Computed values

formula; case; method; remark; result
gaseous Ni(O2CH)2⁺; doublet, cation of: bis(formato)nickel; ωB97M-V//ωB97X-D3(BJ); -; ΔEel(doublet → quartet) 0.65 eV
gas-phase reaction SiMe(OMe)3 + H2O → SiMe(OH)(OMe)2 + MeOH; -; ωB97M(2)//PBE0-D3(BJ); "not checked against measurements; the barrier from the reactants' complex may be much higher"; enthalpy of activation at 298 K (one step, relative to separated reactants) 96.5 kJ mol⁻¹
gas-phase reaction MnCp(CO)2(thf) → MnCp(CO)2 + THF; thf: tetrahydrofuran; ωB97M(2)//PBE0-D3(BJ); "this method missed its lab check; far from the other functionals; a ground state's spin is unsure"; bond dissociation enthalpy at 298 K 163.6 kJ mol⁻¹
surface decomposition of AlCl3I* to AlCl2I* + Cl* on the Al termination of θ-CuAl2(001); -; harmonic transition-state theory on rev-vdW-DF2; this method missed its lab check on barriers; "base-10 logarithm of the forward reaction rate constant in s⁻¹ at 200 °C 10.6; base-10 logarithm of the forward reaction rate constant in s⁻¹ at 300 °C 11.0; base-10 logarithm of the forward reaction rate constant in s⁻¹ at 400 °C 11.3; log10 of the backward rate constant in site⁻¹ s⁻¹ at 300 °C and unit coverages 9.3"